Computed values

| crystal | functional | remark | result |
|---|---|---|---|
| interface of Sr0.5Pb0.5Sn0.75Ti0.25O3 with SrxPb1−xSnO3 (x = 0.5) on Sr0.5Pb0.5SnO3(001) | a dielectric-dependent hybrid with spin–orbit coupling | - | valence-band edge of the first layer above that of the second layer 0.120 eV; theoretical band gap E_g of the first layer 3.990 eV; theoretical band gap E_g of the second layer 3.290 eV |
| interface of LaGaxSc1−xO3 (x = 0.5) with AgTaO3 on AgTaO3(001) | a dielectric-dependent hybrid with spin–orbit coupling | - | valence-band edge of the first layer above that of the second layer -0.580 eV; theoretical band gap E_g of the first layer 6.664 eV; theoretical band gap E_g of the second layer 3.324 eV |
| interface of GaSb with InP1−xSbx (x = 0.3125) on GaSb(001) | HSE06 with spin–orbit coupling | - | valence-band edge of the first layer above that of the second layer 0.421 eV; theoretical band gap E_g of the first layer 0.589 eV |
| BaSnO3/Sr0.5Pb0.5TiO3 on NdScO3(001) | a dielectric-dependent hybrid with spin–orbit coupling | - | valence-band edge of the first layer above that of the second layer -1.531 eV; theoretical band gap E_g of the first layer 3.632 eV; theoretical band gap E_g of the second layer 2.633 eV |
| interface of β-AlxIn1−xGaO3 (x = 0.5) with β-Al0.25In0.5Ga1.25O3 on β-In0.25Ga1.75O3(010) | a dielectric-dependent hybrid with spin–orbit coupling | this method failed a lab check: barrier for holes | valence-band edge of the first layer above that of the second layer 0.046 eV |
| interface of β-Al1.25In0.25Ga0.5O3 with β-(InxGa1−x)2O3 (x = 0.125) on β-Ga2O3(−201) | a dielectric-dependent hybrid with spin–orbit coupling | this method failed a lab check: barrier for holes | valence-band edge of the first layer above that of the second layer -0.293 eV |
| interface of AlxGa1−xN (x = 0.0625) with InxAl1−xN (x = 0.0625) on GaN(0001) | HSE06 with spin–orbit coupling | this method failed a lab check: barrier for holes | valence-band edge of the first layer above that of the second layer 0.474 eV |
| interface of SrHfO3 with SrZrO3 on SrHfO3(001) | a dielectric-dependent hybrid with spin–orbit coupling | - | valence-band edge of the first layer above that of the second layer 0.016 eV; theoretical band gap E_g of the first layer 6.437 eV; theoretical band gap E_g of the second layer 5.917 eV |
| interface of AlxGa1−xN (x = 0.5625) with AlxGa1−xN (x = 0.75) on Al0.75Ga0.25N(0001) | HSE06 with spin–orbit coupling | this method failed a lab check: barrier for holes | valence-band edge of the first layer above that of the second layer 0.142 eV |
| interface of YScxLu1−xO3 (x = 0.25) with CaSnxTi1−xO3 (x = 0.75) on NdScO3(001) | a dielectric-dependent hybrid with spin–orbit coupling | - | valence-band edge of the first layer above that of the second layer 0.930 eV; theoretical band gap E_g of the first layer 6.438 eV; theoretical band gap E_g of the second layer 5.192 eV |
| interface of InxGa1−xN (x = 0.125) with InxAl1−xN (x = 0.25) on GaN(10−10) | HSE06 with spin–orbit coupling | this method failed a lab check: barrier for holes | valence-band edge of the first layer above that of the second layer 0.417 eV |
| interface of MgxZn1−xO (x = 0.375) with ZnO on ZnO(0001) | HSE06 with spin–orbit coupling | this method failed a lab check: barrier for holes | valence-band edge of the first layer above that of the second layer -0.334 eV |
| LaScO3/BaZrO3 on Ba0.5Pb0.5SnO3(001) | a dielectric-dependent hybrid with spin–orbit coupling | - | valence-band edge of the first layer above that of the second layer 0.383 eV; theoretical band gap E_g of the first layer 6.104 eV; theoretical band gap E_g of the second layer 5.289 eV |
| interface of AgTaO3 with KxNa1−xNbO3 (x = 0.5) on SrTiO3(001) | a dielectric-dependent hybrid with spin–orbit coupling | - | valence-band edge of the first layer above that of the second layer 0.564 eV; theoretical band gap E_g of the first layer 3.285 eV; theoretical band gap E_g of the second layer 3.110 eV |
| interface of SrSnO3 with BaTiO3 on La0.5Bi0.5ScO3(001) | a dielectric-dependent hybrid with spin–orbit coupling | - | valence-band edge of the first layer above that of the second layer -0.973 eV; theoretical band gap E_g of the first layer 4.303 eV; theoretical band gap E_g of the second layer 3.119 eV |
| interface of Y0.5Bi0.5Al0.75Sc0.25O3 with YScxIn1−xO3 (x = 0.25) on SrTiO3(001) | a dielectric-dependent hybrid with spin–orbit coupling | - | valence-band edge of the first layer above that of the second layer 0.695 eV; theoretical band gap E_g of the first layer 4.109 eV; theoretical band gap E_g of the second layer 5.513 eV |